DFT results

When Ge$_{Sb}$ in half-Heusler RuVSb [F$\bar{4}$3m] is calculated with r2SCAN with HSE06 band edges, the (−/0) level relative to the valence band maximum is 0.01 eV and the (−/0) level's depth below the conduction band minimum is 1.16 eV. When Ta$_{Hf}$ in CdI2-type hafnium(IV) selenide is calculated with r2SCAN+rVV10 with HSE06 band edges, the (0/+) level relative to the valence band maximum is 0.78 eV, the (0/+) level's depth below the conduction band minimum is 0.38 eV, the (−/0) level relative to the valence band maximum is 1.06 eV and the (−/0) level's depth below the conduction band minimum is 0.10 eV. When Si$_{Ga}$ in W$_{2}$GaLiO$_{8}$ [P2/c] is calculated with r2SCAN with HSE06 band edges (remark: further charges may be stable), the (0/+) level relative to the valence band maximum is 3.76 eV and the (0/+) level's depth below the conduction band minimum is 0.92 eV. We ran HSE on Cr$_{V}$ in tetragonal scheelite bismuth vanadium tetraoxide [I4$_{1}$/a] and found that its (0/+) level relative to the valence band maximum is 1.60 eV, its (0/+) level's depth below the conduction band minimum is 1.69 eV, its (−/0) level relative to the valence band maximum is 1.64 eV and its (−/0) level's depth below the conduction band minimum is 1.65 eV.